Computed values

At the r2SCAN+D3(BJ) level, Mo₃NbSe₈ (space group Pmm2, #25) (-0.75% biaxial strain in the (001) plane) shows a maximum first-shell bond length around molybdenum of 2.536 Å and a lattice strain Δd/d0 of the (001) planes of 0.256 %.
At the DFT-PBE level, TiHf₂N₃ (space group P3̄m1, #164) (-4.5% biaxial strain in the (0001) plane) shows a calculated E_gap of 0.00 eV.
At the DFT-HSE06 level, AlBN₂ (space group P3m1, #156) shows a calculated E_gap of 3.19 eV.
At the DFT-PBE level, HfCoSi (space group F-43m) shows a N(E) within ~0.2 eV of EF of 1.386 states/eV per atom, a mean Fermi velocity ⟨vF⟩ of 1.766 10⁵ m/s, a DOS spin polarization near EF of -28.55 %, a maximum site-projected spin moment of 0.455 μB, a direction-averaged Drude plasma frequency of 3.014 eV and a ρ × λ (directional average) of 12.13 10⁻¹⁶ Ω m².
According to DFT-PBEsol, MnKH₃ (space group Pm3̄m, #221) has a G_Hill of 35.24 GPa, an E_Hill of 84.38 GPa, a max. Γ phonon freq. (computed cell) of 1200 cm⁻¹, a maximum site-projected spin moment of 4.004 μB, a Hill-averaged Poisson ratio of 0.197 and a longitudinal wave velocity of the polycrystalline aggregate of 5.823 km s⁻¹.
At the SevenNet-0 (machine-learned potential) level, ordered SnS₀.₅Se₀.₅ (space group P4/mmm, #123) (-1.6% uniaxial strain along [100]) shows an atomic volume of 26.3 A^3/atom.
According to DFT-PBEsol, AlScLa₂Se₆ (space group P4/mmm, #123) has a formation enthalpy of -1.33 eV atom⁻¹.
According to HSEsol, Ni₄ScLuO₈ (space group C2/m, #12) has a calculated E_gap of 0.00 eV.
According to DFT-r2SCAN, BaSrHfZrO6 (space group Pmmm) (remark: doubtful: it includes the strain energy of another functional's geometry) has a formation enthalpy of -3.66 eV atom⁻¹.
According to DFT (LDA), fluorite-type cobalt disilicide (+1% uniaxial strain along [111], other dimensions held) has a N(E) within ~0.2 eV of EF of 0.336 states/eV per atom, a mean Fermi velocity ⟨vF⟩ of 7.620 10⁵ m/s, an energy relative to the unstrained structure of 1.325 meV/atom and a uniaxial stress σ (positive in tension) of 3.268 GPa.
At the DFT-PBE level, MoReS4 (space group P-3m1) shows a N(E) within ~0.4 eV of EF of 0.445 states/eV per atom.
At the LAK level, CrMo7N8 (space group P3m1) shows a N(E) within ~0.4 eV of EF of 0.397 states/eV per atom.
According to r2SCAN+D3(BJ), 2H delafossite copper gallium oxide (+3% biaxial strain in the (0001) plane) has a conduction-band effective mass of 0.50 m_0.
According to DFT (LDA), Si₂CGe (space group P3m1, #156) (-1.2% uniaxial strain along [0001]) has a N(E) within ~0.2 eV of EF of 0.215 states/eV per atom, a mean Fermi velocity ⟨vF⟩ of 5.221 10⁵ m/s, an energy relative to the unstrained structure of 1.622 meV/atom and a uniaxial stress σ (positive in tension) of -3.442 GPa.
According to DFT-PBEsol, NbTi₂Ge₆ (space group C222, #21) (-3% biaxial strain in the (010) plane, other dimensions held) has a N(E) within ~0.2 eV of EF of 0.323 states/eV per atom.
At the PBE+D3(BJ) level, 1T-hafnium disulfide (space group P3̄m1, #164) shows a conduction-band effective mass of 0.56 m_0.